First-principles data

crystal	space group	functional	result
SrPbZn2F8	No. 82	r2SCAN+SOC	magnitude of the valence-band spin splitting 3 meV; spin splitting ΔCB 0.00 meV; linear spin-splitting coefficient of the conduction band 0.09 eV Å
LiTaAs2O6	No. 5	r2SCAN+SOC	magnitude of the valence-band spin splitting 19 meV; spin splitting ΔCB 32 meV; linear spin-splitting coefficient of the conduction band 0.12 eV Å
Ge	P42/mnm	r2SCAN+SOC	magnitude of the valence-band spin splitting 0.00 meV; coefficient α of the SOC-induced valence-band spin splitting 0.00 eV Å; spin splitting ΔCB 0.00 meV; linear spin-splitting coefficient of the conduction band 0.00 eV Å
Cs2CuScBr6	Fm-3m	r2SCAN+SOC	magnitude of the valence-band spin splitting 0.00 meV; coefficient α of the SOC-induced valence-band spin splitting 0.00 eV Å; spin splitting ΔCB 0.00 meV; linear spin-splitting coefficient of the conduction band 0.00 eV Å
SiO2	C2/m	r2SCAN+SOC	magnitude of the valence-band spin splitting 0.00 meV; coefficient α of the SOC-induced valence-band spin splitting 0.00 eV Å; spin splitting ΔCB 0.00 meV; linear spin-splitting coefficient of the conduction band 0.00 eV Å
C10H14N2O4	No. 2	r2SCAN+SOC	magnitude of the valence-band spin splitting 0.00 meV; coefficient α of the SOC-induced valence-band spin splitting 0.00 eV Å; spin splitting ΔCB 0.00 meV; linear spin-splitting coefficient of the conduction band 0.00 eV Å
Al2GeO4F2	Pnma	r2SCAN+SOC	magnitude of the valence-band spin splitting 0.00 meV; coefficient α of the SOC-induced valence-band spin splitting 0.00 eV Å; spin splitting ΔCB 0.00 meV; linear spin-splitting coefficient of the conduction band 0.00 eV Å
Sr3NiP2	No. 62	r2SCAN+SOC	magnitude of the valence-band spin splitting 0.00 meV; coefficient α of the SOC-induced valence-band spin splitting 0.00 eV Å; spin splitting ΔCB 0.00 meV; linear spin-splitting coefficient of the conduction band 0.00 eV Å